First-principles data

According to LC-ωPBE-D3(BJ)/SMD//B3LYP-D4, the aqueous cleavage of the Si-O bond of Si(OSiH3)2(OH)-OSiH3 (a cluster model of SiO2) by F⁻ with NH4⁺ (3 further explicit waters, etchant at 1 mol/L, its parts already together, associative path) (remark: this method missed its lab check) has a G(reactant complex) − G(separated reactants) at 25 °C of 19.5 kJ mol⁻¹, a Gibbs energy of activation Δ‡G for TS1 measured from the isolated reactants (formation of the Si-F bond, 25 °C) of 47.1 kJ mol⁻¹, a ΔG of the adduct intermediate with respect to the separate reactants at 25 °C of 31.4 kJ mol⁻¹, a Gibbs free energy of TS2 (Si–O bond cleavage) relative to the separated reactants at 25 °C of 75.3 kJ mol⁻¹ and a Gibbs energy ΔG of the post-reactive complex relative to the reactants at infinite separation (25 °C) of 30.8 kJ mol⁻¹. At the PBE0-D3(BJ)/SMD//B3LYP-D4 level, Ge-H oxidation in GeH(SiH₃)₂-H (SiGe model cluster) by CH3COOOH(aq) (3 further explicit waters, etchant at 1 mol/L, one-step oxidation) (remark: this method missed its lab check) shows a G(reactant complex) − G(separated reactants) at 25 °C of 22.9 kJ mol⁻¹, a transition-state free energy at 25 °C referenced to infinitely separated reactants (Ge–O and H–O bonds formed, Ge–H and O–O bonds broken, 2 H transferred) of 101.7 kJ mol⁻¹ and a Gibbs energy ΔG of the post-reactive complex relative to the reactants at infinite separation (25 °C) of -331.5 kJ mol⁻¹.